DFT results

Q: What does r²SCAN with HSE06 band edges give for a Cr-on-Lu substitution (Cr_Lu) in scheelite LuVO4?
A: The N_unpaired (q = +3) is 0.00, the N_unpaired (q = +2) is 1, the N_unpaired (q = +1) is 2, the N_unpaired (q = 0) is 3, the N_unpaired (q = -1) is 4 and the N_unpaired (q = -3) is 4.

Task: estimate the r²SCAN with HSE06 band edges result for a Mn-on-Ga substitution (Mn_Ga) in cubic ordered GaAs0.25P0.75 (P-43m).
Answer: N_unpaired (q = 0) 4 and N_unpaired (q = -1) 5

Task: estimate the r²SCAN with HSE06 band edges result for Nb on Sn's site in AlSnSbO6 (P-31c) (remark: further charges may be stable).
Answer: N_unpaired (q = +1) 0.00 and N_unpaired (q = 0) 1

Q: What does r²SCAN with HSE06 band edges give for Zr on the Ba site (Zr_Ba) in rhombohedral Ba7Zr(BO3)6 (R-3) (on the 3a site, fractional coordinates 0, 0, 0) (remark: further charges may be stable)?
A: The N_unpaired (q = +2) is 0.00 and the N_unpaired (q = +1) is 1.